Calculated properties

- CH3CH(CH3)OH(ads) → CH3CH(CH3)O(ads) + H(ads) on Mo(110) at an I precoverage of 5.3 nm⁻², slab cell with a surface area of 1.12 nm²: rev-vdW-DF2 (remark: this method missed its lab check on clean surfaces' barriers; any barrier to entering the layer is left out) transition-state energy relative to the gas-phase reactant -0.26 eV
- reaction Ir(C2H4)2(acac)* → Ir(C2H4)2* + acac* on Ir(111) precovered with 6.2 CH3 per nm², 1.61 nm² cell, acac: acetylacetonate: RPBE//rev-vdW-DF2 transition-state energy relative to the gas-phase reactant 5.01 eV
- the reaction Ru(acac)2(CO)2* → Ru(acac)2(CO)* + CO* on Ru(10-15) precovered with 8.9 H per nm², 1.69 nm² cell, acac: acetylacetonate: rev-vdW-DF2 (remark: this method missed its lab check on clean surfaces' barriers; any barrier to entering the layer is left out) transition-state energy relative to the gas-phase reactant -2.51 eV
- CH3CH2OH(ads) → CH2CH2OH(ads) + H(ads) on Rh(111) at a F precoverage of 9.9 nm⁻², slab cell with a surface area of 1.01 nm²: optB88-vdW//rev-vdW-DF2 (remark: the same calculation in rev-vdW-DF2 missed its lab check on clean surfaces' barriers; any barrier to entering the layer is left out) transition-state energy relative to the gas-phase reactant -0.81 eV